{"formula": "HgCrIO6", "sg": "P312", "xc": "r²SCAN", "mean atomic volume [Å³/atom]": 12.6}
{"formula": "Sc3Mg2Zr2", "sg": "Cmmm", "xc": "r²SCAN", "G-modulus [GPa]": 31.0, "elastic modulus (E) [GPa]": 79.0, "ν": 0.27, "mass density [g cm⁻³]": 3.65, "bulk modulus under hydrostatic loading [GPa]": 58.1, "A^U": 3.7}